Simulation summary

Task: estimate the r²SCAN on r²SCAN+rVV10 geometries result for reacted TaCl5 (split into Cl4Ta (on Al and Ru) and Cl (on Al and Ru)) on clean RuAl(110) (coverage 1.00 × 10¹⁴ cm⁻²) (remark: other products may be lower).
Answer: Φ_(surface+adsorbate) 5.09 eV

Q: What does r²SCAN on r²SCAN+rVV10 geometries give for reacted MeSH (split into CH3S (on Mo) and H (on Mo)) on clean Mo(110) (coverage 0.89 × 10¹⁴ cm⁻²) (remark: other products may be lower)?
A: The Φ_(surface+adsorbate) is 3.98 eV.

Q: What does r²SCAN on r²SCAN+rVV10 geometries give for intact adsorbed GaMe3 on Ru(0001), with a quarter layer of O in hcp hollows (2×2) (coverage 0.99 per nm²) (remark: at best metastable, as a reacted form is lower)?
A: The Φ_(surface+adsorbate) is 5.04 eV.

Q: What does r²SCAN on r²SCAN+rVV10 geometries give for intact adsorbed Si3H8 on clean Cu(111) (coverage 1.14 × 10¹⁴ cm⁻²) (remark: partly dissociated, with a bond stretched by over 18%)?
A: The Φ_(surface+adsorbate) is 4.47 eV.

Q: What does r²SCAN on r²SCAN+rVV10 geometries give for intact adsorbed SiH2Cl2 on clean C54-TiSi2(001) slab (coverage 0.64 × 10¹⁴ cm⁻²) (remark: the thin slab distorts; the surface is metastable, as it has a lower form; at best metastable, as a reacted form is lower)?
A: The Φ_(surface+adsorbate) is 4.53 eV.

Q: What does r²SCAN on r²SCAN+rVV10 geometries give for the adsorbed product of the step Ru(EtCp)2 → C14H17Ru* + H* (Ru(EtCp)2 dissociates at a C-H bond of an ethyl's CH3) on clean Ir(111) (coverage 0.98 × 10¹⁴ cm⁻²) (remark: the product may have lower forms)?
A: The Φ_(surface+adsorbate) is 3.88 eV.

Q: What does r²SCAN on r²SCAN+rVV10 geometries give for intact adsorbed CF2 on clean Rh(111) (coverage 1.01 × 10¹⁴ cm⁻²)?
A: The Φ_(surface+adsorbate) is 5.39 eV.